Calculated properties

- orthorhombic AgNi2La2 (space group No. 65): r2SCAN stiffness matrix element C11 86.8 GPa, stiffness matrix element C12 54.2 GPa, stiffness matrix element C13 55.0 GPa, stiffness matrix element C22 89.3 GPa, stiffness matrix element C23 44.7 GPa, stiffness matrix element C33 96.6 GPa
- Ba5Ga2Bi (space group I4/mcm): r2SCAN stiffness matrix element C11 40.3 GPa, stiffness matrix element C12 15.6 GPa, stiffness matrix element C13 16.0 GPa, stiffness matrix element C33 28.3 GPa, stiffness matrix element C44 16.2 GPa, stiffness matrix element C66 16.9 GPa